| crystal | symmetry | system | functional | remark | ²⁷Al isotropic hyperfine coupling constant [MHz] | ²⁷Al anisotropic hyperfine constant b (A∥ = a + 2b) [MHz] |
|---|---|---|---|---|---|---|
| θ-Al2O3 | C2/m, monoclinic | Hf_{Al}-H_{i} associate, charge -1, spin 1/2, on the Al site with 6 O at a mean 1.93 Å, about Cs symmetry, nucleus: Al with 4 O at 1.77 to 1.86 Å, 2.88 Å from the atom with the most spin | hybrid DFT (HSE06) | the isotropic part lacks core polarization | 196 | 16.5 |
| AlN | - | Ti_{Al}-H_{i} associate, charge -1, spin 1/2, about Cs symmetry, nucleus: Al with 4 N at 1.86 to 1.90 Å, 3.13 Å from the atom with the most spin | DD-PBE0 on HSE06 geometries | the isotropic part lacks core polarization | 18.2 | 0.69 |